Computed values

At the DFT (r2SCAN) level, niobium nickel boride (NbNiB) (Pnma, #62) shows a shear elastic modulus of 171 GPa and an elastic modulus (E) of 423 GPa.
At the DFT (r2SCAN) level, K8O9Pb2 (P1, #1) shows a shear elastic modulus of 14 GPa and an elastic modulus (E) of 37 GPa.
According to DFT (r2SCAN), COSc2 (R-3m, #166) has a shear elastic modulus of 128 GPa and an elastic modulus (E) of 308 GPa.
According to DFT (r2SCAN), thiospinel CuTi2S4 (Fd-3m) has a shear elastic modulus of 41 GPa and an elastic modulus (E) of 108 GPa.
According to r²SCAN+U, Fe3ScO6 (Pna21) has a shear elastic modulus of 67 GPa and an elastic modulus (E) of 178 GPa.
At the DFT (r2SCAN) level, B2Be3Si (P42/nmc, #137) shows a shear elastic modulus of 193 GPa and an elastic modulus (E) of 415 GPa.
According to DFT (r2SCAN), FeNi3Si2 (Pmc21) has a shear elastic modulus of 71 GPa and an elastic modulus (E) of 190 GPa.
According to r²SCAN+U, Fe4Li3Mo4NaO20 (Cm, #8) has a shear elastic modulus of 26 GPa and an elastic modulus (E) of 69 GPa.
According to DFT (r2SCAN), AsFeTe (Pbca, #61) has a shear elastic modulus of 100 GPa and an elastic modulus (E) of 234 GPa.
According to DFT (r2SCAN), B12Fe12Os6ScY5 (R-3m, #166) has a shear elastic modulus of 102 GPa and an elastic modulus (E) of 259 GPa.
At the DFT-PBEsol level, iron palladium silicide (FePd3Si2) (P21/m, #11) shows a shear elastic modulus of 47 GPa and an elastic modulus (E) of 132 GPa.
At the DFT (r2SCAN) level, HfNi6Si (P4/mmm) shows a shear elastic modulus of 95 GPa and an elastic modulus (E) of 249 GPa.
According to r²SCAN+rVV10, Na3MgTaO5 (P-1) has a shear elastic modulus of 73 GPa and an elastic modulus (E) of 179 GPa.
When Mn2SiO4 (olivine, Pnma) is measured, the shear modulus is 54.6 GPa (single crystal, 298 K, Hill average of single-crystal constants, resonance). At the r²SCAN+U level, Mn2SiO4 (R-3) shows a shear elastic modulus of 22 GPa and an elastic modulus (E) of 61 GPa.
At the DFT (r2SCAN) level, CaCuO2 (P4/mmm) shows a shear elastic modulus of 75 GPa and an elastic modulus (E) of 190 GPa.
According to r²SCAN+U, magnesium vanadium oxide (Mg7V5O12) (Cm, #8) has a shear elastic modulus of 122 GPa and an elastic modulus (E) of 296 GPa.